PBEsol+DMFT run on YFe₂NiGa₄ (R3̄m, no. 166) finished: theoretical band gap = 0.0 eV
HSE run on Cd₃ZnSTe₃ (R3m, no. 160) finished: onset of strong absorption (10 per μm) = 2.950 eV, reflectance at 589 nm = 22.62 %, refractive index at 589 nm = 2.804, extinction coefficient at 589 nm = 0.155, refractive index at 193 nm = 1.822, extinction coefficient at 193 nm = 1.947
WC run on AuInO₂ (P6₃/mmc, no. 194) finished: density of states within about 0.2 eV of the Fermi level = 0.186 states/eV per atom
HSE run on Ca₂MgAg₄Ga₃ (P4̄m2, no. 115) finished: theoretical band gap = 0.0 eV
rev-vdW-DF2 run on VPt2S2Se4 (P3m1), no spin finished: density of states within about 0.4 eV of the Fermi level = 0.472 states/eV per atom, energy relative to the ferromagnetic start = 133.8 meV per V atom
PBEsol+D3 run on C8H6N2O2S4 (P-1), at 1.5 GPa finished: hole mass (harmonic mean over directions) = 0.600 m_e
HSE run on Ba₂Lu₂O₅ (P4/mmm, no. 123) finished: elastic constant C13 = 58.53 GPa, elastic constant C33 = 135.6 GPa, elastic constant C44 = 40.50 GPa, Poisson's ratio (Hill average) = 0.383
rev-vdW-DF2 run on MgScAl₆ (P4/mmm, no. 123), -0.5% biaxial strain in the (001) plane finished: volume = 17 Å³ per atom
MACE-MPA-0 (machine-learned potential) run on Re3Si (Fm-3m), on the lattice of Ti3Si finished: bulk modulus = 244 GPa
HSE run on Pd₉AgBi₂ (P4/mmm, no. 123), at 2 GPa finished: volume = 16 Å³ per atom
EAM (force field) run on Ta₅W₂ (C2/m, no. 12) (remark: without LO-TO splitting) finished: top optical phonon = 178 cm⁻¹
TPSS run on Pb₂TiSnO₆ (P4/mmm, no. 123) finished: hole mass (harmonic mean over directions) = 0.480 m_e
mBJ run on Y₃Al₃Ta₂O₁₄ (C2, no. 5) (remark: doubtful) finished: hole mass (harmonic mean over directions) = 4.581 m_e
CAM-B3LYP run on La2SnBr2 (R-3m), on the lattice of La2SnI2 finished: theoretical band gap = 3.6 eV
r²SCAN run on NbCr₃C₄ (Pm3̄m, no. 221) finished: density of states within about 0.2 eV of the Fermi level = 0.536 states/eV per atom, spin polarisation near the Fermi level = 80.35 %, largest spin moment on one atom = 2.174 μB
r²SCAN run on c-titanium(IV) sulfide, +2.25% shear strain between [001] and [110] finished: mean distance to the nearest neighbour = 2.425 Å, shortest distance from Ti to its first shell of neighbours = 2.421 Å, longest distance from Ti to its first shell of neighbours = 2.435 Å